DFT results

optB88-vdW//rev-vdW-DF2 run on step in which adsorbed Co(CH3)Cl and adsorbed H react to give adsorbed CoCl and adsorbed CH4 on Al/Co-terminated CoAl(110) (remark: this method puts whole depositions too far uphill; the program warned about an electronic state) finished: reaction energy with each species adsorbed separately = -0.20 eV
LC-ωPBE-D3(BJ)/SMD//B3LYP-D4 run on breaking of the Ge-Si bond in a cluster model of SiGe, GeH2(SiH3)-SiH3, on reaction with H2F3⁻ in the aqueous phase, direct reaction in 1 M etchant without forming an adduct, 3 extra explicit solvent waters (remark: this method missed its lab check; the change with temperature is unreliable; ωB97M-V's barriers for Ge and SiGe are far above those from measured etch rates) finished: lg(k/s⁻¹) per bond from Eyring theory at 80 °C and c(etchant) = 1 mol/L = -15.4
DFT (r2SCAN) run on low-density amorphous InGaZnO4 (5.24 g/cm³), O atom (bonded to 1 Ga and 3 Zn; 3.21 Å from the defect) at interstitial H (charge +1; as a hydroxyl; nearest metals Zn at 2.4 Å, In at 2.6 Å, Zn at 2.6 Å, Zn at 2.8 Å and In at 2.9 Å) (remark: such values missed their lab check; a learned potential made the glass) finished: ¹⁷O quadrupolar coupling constant C_Q = 3.40 MHz, asymmetry parameter η of the electric field gradient tensor = 0.81
hybrid DFT (HSE06) run on alpha-alumina, Zn on the Al site (Zn_Al), minimum-energy configuration at every charge state (remark: the supercell may bias an open shell's anisotropy; not checked against measurements) finished: (+1/0) charge transition level above the VBM at -1.5% hydrostatic volume change = 0.564 eV, CTL (+1/0) referenced to the valence band edge, -2% in-plane biaxial strain on (001) = 0.521 eV, (+1/0) charge transition level above the VBM at -1% strain under uniaxial stress along [100], most favorable defect orientation = 0.535 eV